Computed values

We ran r²SCAN+rVV10 on SnSiSe4 (I-4) and found that its crystal density is 4.52 g cm⁻³, its signed distance to the hull of all other phases (positive above) is 22 meV atom⁻¹ and its E$_{coh}$ is 3.62 eV/atom. We ran r²SCAN+rVV10 on B$_7$Ir$_3$N$_7$Pt$_3$Rb$_2$Te$_{12}$Tl (P3) and found that its crystal density is 6.73 g cm⁻³, its signed distance to the hull of all other phases (positive above) is 76 meV atom⁻¹ and its E$_{coh}$ is 5.17 eV/atom. When AlMoO$_6$Ta (P2$_1$/c) is calculated with r²SCAN+rVV10, the crystal density is 7.04 g cm⁻³, the signed distance to the hull of all other phases (positive above) is 61 meV atom⁻¹ and the E$_{coh}$ is 6.74 eV/atom. We ran r2SCAN meta-GGA on NiPSi (P2$_1$/c) (no spin) and found that its crystal density is 4.86 g cm⁻³, its E$_{coh}$ is 4.56 eV/atom and its electronic DOS g(E$_F$) is 0.101 per eV per atom. When Cu$_3$Fe$_3$Ga$_2$Se$_8$ (P$\bar{4}$) is calculated with r2SCAN meta-GGA, the crystal density is 5.37 g cm⁻³, the signed distance to the hull of all other phases (positive above) is 48 meV atom⁻¹, the E$_{coh}$ is 3.67 eV/atom and the electronic DOS g(E$_F$) is 0.44 per eV per atom. When AgHgAl (P-3m1) is calculated with r2SCAN meta-GGA, the crystal density is 9.82 g cm⁻³, the signed distance to the hull of all other phases (positive above) is 68 meV atom⁻¹, the E$_{coh}$ is 2.27 eV/atom and the electronic DOS g(E$_F$) is 0.25 per eV per atom. In experiments on O3Sm2 (phase not stated), the density is 7.68 g/cm³. We ran r2SCAN meta-GGA on A-type O$_3$Sm$_2$ and found that its crystal density is 7.89 g cm⁻³ and its signed distance to the hull of all other phases (positive above) is 18 meV atom⁻¹. When Cl$_8$KNb$_3$ (P3m1) is calculated with r²SCAN+rVV10, the crystal density is 3.23 g cm⁻³, the signed distance to the hull of all other phases (positive above) is 73 meV atom⁻¹ and the E$_{coh}$ is 4.31 eV/atom.